Formula & Method & Remark & Result \\
\hline
ring opening of adsorbed cyclo[CCCH(O)CCHCH] to CCHCHCCCHO* on Mo(111) & rev-vdW-DF2 & this method missed its lab check & transition-state energy relative to the adsorbed reactant 0.19 eV \\
HCN(ads) → CN(ads) + H(ads) on the Rh(211) surface & RPBE//rev-vdW-DF2 & - & transition-state energy relative to the adsorbed reactant 0.34 eV; transition-state level on the energy profile, with the gas-phase reactant as zero -0.97 eV \\